When Cl occupying the oxygen site in underdense a-InGaZnO4 (ρ = 5.53 g cm⁻³) is calculated with DD-PBE0 (remark: a learned potential made the glass; not checked against measurements; the sites that gave a value needn't be typical; some of the neutral vacancies are shallow in r2SCAN, and may ionise in a larger cell), the standard deviation over sites of the Fermi level, counted upwards from the conduction band minimum, at which the ion takes two electrons and parts into a neutral O vacancy and a distant ion (charge +1) is 0.17 eV.